We ran r²SCAN on an O atom (bonded to 3 Ga; 3.08 Å from the defect) at interstitial H (charge -1; as a hydroxyl; nearest metals Ga at 2.4 Å, Ga at 2.5 Å, Ga at 2.9 Å, In at 3.1 Å and Ga at 3.3 Å) in amorphous In-Ga-Zn oxide (In:Ga:Zn = 1:4:1) (remark: such values missed their lab check; a learned potential made the glass; metals trap two of the electrons, and in HSE06 such forms are almost never as stable as charge +1) and found that its quadrupole coupling C_Q of ¹⁷O is -3.99 MHz and its field-gradient asymmetry η is 0.72.
When the reaction O-[C4H12NSi]* + Ru(EtCp)(dmpd) → O-Ru(EtCp)* + [C4H12NSi]dmpd (Ru(EtCp)(dmpd) = (2,4-dimethylpentadienyl)(ethylcyclopentadienyl)ruthenium) at a full inhibitor layer of bis(dimethylamino)dimethylsilane (bound by SiMe2(NMe2)2 + H* → SiC4H12N* + C2H7N; 2.1 per nm²), less one molecule per cell, on amorphous SiO2 with 4.1 OH per nm² (1.45 nm² cell, gas at 10 Pa) is calculated with transition-state theory on rev-vdW-DF2//r²SCAN+rVV10 (remark: not checked against measurements; from a constrained structure, not a true saddle; one patch of a glass that a learned potential made; the reference layer relaxed to a lower form; the slab has a lower form; with estimated vibrations), the log10 of the rate constant of the reaction from the adsorbed state in s⁻¹ (250 °C) is -21.6.
When B on Si's site next to interstitial C in 4H-SiC [P63mc] (4H polytype, charge -1, on the Si site with 4 C at 1.88 to 1.89 Å) is calculated with r²SCAN (remark: such values missed their lab check), the initial-state Si 2p binding-energy shift from the perfect crystal (mean over 2 atoms 3.1 Å from the defect's centre) is -0.49 eV, the initial-state Si 2p binding-energy shift from the perfect crystal (mean over 2 atoms 3.2 Å from the defect's centre) is -0.57 eV, the initial-state Si 2p binding-energy shift from the perfect crystal (mean over 2 atoms 3.3 Å from the defect's centre) is -0.34 eV, the initial-state C 1s binding-energy shift from the perfect crystal (one atom 3.5 Å from the defect's centre) is -0.63 eV and the initial-state C 1s binding-energy shift from the perfect crystal (mean over 2 atoms 4.6 Å from the defect's centre) is -0.53 eV.
We ran harmonic transition-state theory on RPBE//rev-vdW-DF2 on the dissociation of adsorbed C2H6 into adsorbed C2H5 and H on Mo(111) (remark: the reactant is unbound in this method, so this means little) and found that its log10 of the forward rate constant in s⁻¹ (200 °C) is 5.3, its log10 of the forward rate constant in s⁻¹ (300 °C) is 6.5 and its log10 of the forward rate constant in s⁻¹ (400 °C) is 7.3.